CuAu23Si4 (I4/mmm) by r²SCAN+SOC → density of states within about 0.4 eV of the Fermi level 0.309 states/eV per atom
Sc3GeTe2 (C2/c) by r²SCAN+rVV10 → density of states within about 0.4 eV of the Fermi level 0.383 states/eV per atom
SrAu2Ga2 (P4/nmm), neutral Ga vacancy defect (5-fold site), supercell of 30 atoms by HSE06 → density of states within about 0.4 eV of the Fermi level 0.373 states/eV per atom
TiVSi4 (C2/m) by r2SCAN → density of states within about 0.4 eV of the Fermi level 0.421 states/eV per atom
CaPd3Au2 (R-3m) by r2SCAN → density of states within about 0.4 eV of the Fermi level 0.483 states/eV per atom
Ti3Pt (Pm-3n) by MS1 → density of states within about 0.4 eV of the Fermi level 1.170 states/eV per atom
Zr3O (P6322) by PBEsol → density of states within about 0.4 eV of the Fermi level 0.694 states/eV per atom
Cr3Si-type Nb3Al, Mg at the Al position, substituted fraction x = 1/16 by vdW-DF3-opt1 → density of states within about 0.4 eV of the Fermi level 1.246 states/eV per atom
ordered W0.8Mo0.2 (I4/m) by PBEsol → density of states within about 0.4 eV of the Fermi level 0.533 states/eV per atom
Ba2Ag4SnGe3 (P-4m2), neutral Ag vacancy defect (site 2 of 3), supercell of 40 atoms by rVV10 → density of states within about 0.4 eV of the Fermi level 0.530 states/eV per atom
TaWMo2C4 (P3m1), B at the C position (next to 3 Ta and 3 W), substituted fraction x = 1/16 by HSE12 → density of states within about 0.4 eV of the Fermi level 0.263 states/eV per atom
Nb3In (P4/mmm) by HSE06 → density of states within about 0.4 eV of the Fermi level 0.455 states/eV per atom
TiMoSiGe (Pmm2) by PBEsol → density of states within about 0.4 eV of the Fermi level 0.599 states/eV per atom
Ti5Cu3 (P4/mmm), Nb at the Ti position (site 2 of 3), substituted fraction x = 1/20 by r²SCAN+rVV10 → density of states within about 0.4 eV of the Fermi level 0.863 states/eV per atom
Y6PSe3S2 (C2/m), neutral antisite Se on the S sublattice, supercell of 36 atoms by HSE06 → density of states within about 0.4 eV of the Fermi level 0.323 states/eV per atom
Ti2Ni3Si4 (P-3m1), Ta at the Ti position, substituted fraction x = 1/8 by r²SCAN+SOC → density of states within about 0.4 eV of the Fermi level 0.373 states/eV per atom
AuSnSb (P2_13) by HSE06 → density of states within about 0.4 eV of the Fermi level 0.283 states/eV per atom
HfNb2Mo3 (P4/mmm) by r2SCAN → density of states within about 0.4 eV of the Fermi level 1.015 states/eV per atom
RhCo2Ag (P3m1), Ni at the Co position (next to 9 Co and 3 Rh), substituted fraction x = 1/18 by PBEsol → density of states within about 0.4 eV of the Fermi level 0.945 states/eV per atom, spin polarisation near the Fermi level -29.10 %, net spin moment of the cell 34.6 μB, largest spin moment on one atom 1.839 μB
D024 TiPt3 (P63/mmc) by r2SCAN → density of states within about 0.4 eV of the Fermi level 0.504 states/eV per atom
VNi2Si3 (P-4m2) by r2SCAN → density of states within about 0.4 eV of the Fermi level 0.592 states/eV per atom
Cu2Al3 (P-3m1), As at the Cu position, substituted fraction x = 1/12 by MVS → density of states within about 0.4 eV of the Fermi level 0.225 states/eV per atom
ordered GaAs0.375Sb0.625 (Pm) by PBEsol → density of states within about 0.4 eV of the Fermi level 0.051 states/eV per atom
TiCoSi (P4/nmm), neutral Ti vacancy defect, supercell of 24 atoms by r2SCAN (remark: doubtful: the average over energy may be far from the value at the Fermi level itself, and can even change the other way) → density of states within about 0.4 eV of the Fermi level 0.663 states/eV per atom
Mo2V3Co (R-3m) by PBEsol → density of states within about 0.4 eV of the Fermi level 1.300 states/eV per atom, shear modulus (Hill average) 77.88 GPa, Young's modulus (Hill average) 211.0 GPa, elastic constant C11 346.7 GPa, elastic constant C12 175.8 GPa, elastic constant C13 182.1 GPa
In6Se3S2 (C2/m), neutral S self-interstitial, supercell of 33 atoms by HSE12 → density of states within about 0.4 eV of the Fermi level 0.200 states/eV per atom
Ca6Pt5Au (Immm), neutral Ca vacancy defect (next to 2 Au, 6 Ca and 6 Pt), supercell of 24 atoms by BEEF-vdW → density of states within about 0.4 eV of the Fermi level 0.312 states/eV per atom
ScNi2Sb (Fm-3m), Si at the Sb position, substituted fraction x = 1/8 by PBEsol → density of states within about 0.4 eV of the Fermi level 0.495 states/eV per atom
Cu3Sn (P6_3/mmc), Ir at the Cu position, substituted fraction x = 1/18 by HSE06 → density of states within about 0.4 eV of the Fermi level 0.246 states/eV per atom
BaSr2Ca4 (P3m1), neutral Ba vacancy defect, supercell of 28 atoms by r2SCAN → density of states within about 0.4 eV of the Fermi level 1.286 states/eV per atom
Co2Ga2Sn (P-3m1) by WC → density of states within about 0.4 eV of the Fermi level 0.742 states/eV per atom
Zr2TiMoC4 (P-1), Ge at the C position (next to 2 Mo, 1 Ti and 3 Zr), substituted fraction x = 1/16 by HISS → density of states within about 0.4 eV of the Fermi level 0.189 states/eV per atom